First-principles data

| Crystal | Symmetry | Functional | Lowest optical phonon frequency at Γ (imaginary shown as negative) [1/cm] |
|---|---|---|---|
| Al₇As₃P₄ | R3m | GFN1-xTB (tight binding) | 36.60 |
| LuLF | P2/c | PBEsol | 96.66 |